- Cs2Pd9Pt6Te30 [P-31m]: r²SCAN net magnetic moment μ 0.0 μB per atom